First-principles data

formula; system; functional; remark; energy of the transition state relative to the gas-phase reactant [eV]
*NH3 → *NH2 + *H on C6H6*-precovered Mo(110), 1.1 C6H6* nm⁻²; 1.75 nm² of surface per periodic cell; optB88-vdW//rev-vdW-DF2; "the same calculation in rev-vdW-DF2 missed its lab check on clean surfaces' barriers; any barrier to entering the layer is left out"; -0.20
splitting of chemisorbed MoO2I2 into adsorbed MoO2I and an iodine adatom on Si-terminated MoSi2(112) with the tetragonal structure; -; optB88-vdW//rev-vdW-DF2; "the same calculation in rev-vdW-DF2 missed its lab check; the barrier may be too low, as DFT didn't follow the whole path"; -3.19
reaction Al(hfac)(CH3)2* → Al(CH3)2* + hfac* on Ru(0001); hfac: hexafluoroacetylacetonate; RPBE//rev-vdW-DF2; "only an estimate, as no saddle converged; further bonds break past the saddle"; 1.02
reaction Rh(acac)(cod)* → Rh(cod)* + acac* on Rh(111); acac: acetylacetonate, cod: 1,5-cyclooctadiene; RPBE//rev-vdW-DF2; -; 0.59